Ti$_{5}$Se (C2/m, No. 12) / r2SCAN meta-GGA / bulk elastic modulus: 107 GPa
Cu$_{3}$Ag$_{2}$ (P4/nmm, No. 129) / r2SCAN meta-GGA / bulk elastic modulus: 128 GPa
Bi$_{3}$SbTe$_{6}$ (P2$_{1}$/m, No. 11) / r2SCAN meta-GGA / bulk elastic modulus: 20 GPa
NaCl-type PaN / r2SCAN meta-GGA / bulk elastic modulus: 234 GPa